amorphous HfO2 with 6.7 × 10¹⁴ F atoms/cm², reaction MoO2Cl2 → MoO2Cl* + Cl* (with one of the surface's O pulled off it and onto the Mo in the product's settled form), 1.19 nm² cell, gas at 10 Pa
functional: transition-state theory on r2SCAN+rVV10
remark: this method missed its lab check on sticking probabilities; includes a rearrangement of the surface; one patch of a glass that a learned potential made; the product can fall back, so it assumes a further step that takes 1 s; the slab has a lower form
log10 of the site-normalized net reaction rate in s⁻¹ at 150 °C, with competing channels neglected: 4.2
log10 of the site-normalized net reaction rate in s⁻¹ at 250 °C, with competing channels neglected: 4.0
log10 of the site-normalized net reaction rate in s⁻¹ at 350 °C, with competing channels neglected: 1.7
log10 of the site-normalized net reaction rate in s⁻¹ at 450 °C, with competing channels neglected: -0.3

Ru(0001) (clean surface), reaction Ru(EtCp)2 → C14H17Ru* + H* (by C-H scission; Ru(EtCp)2 = bis(ethylcyclopentadienyl)ruthenium) at a full inhibitor layer of pinacolborane (bound by HBpin → BC6H12O2* + ½ H2; 2.5 per nm²), less one molecule per cell,, 1.57 nm² cell, gas at 10 Pa
functional: transition-state theory on rev-vdW-DF2//r2SCAN+rVV10
remark: not checked against measurements; a spectator ligand has slipped on or left its metal; an unconfirmed saddle; assumes that the H is carried off; with estimated vibrations
log10 of the site-normalized net reaction rate in s⁻¹ at 150 °C, with competing channels neglected: 3.5
log10 of the site-normalized net reaction rate in s⁻¹ at 250 °C, with competing channels neglected: 2.5
log10 of the site-normalized net reaction rate in s⁻¹ at 350 °C, with competing channels neglected: 1.9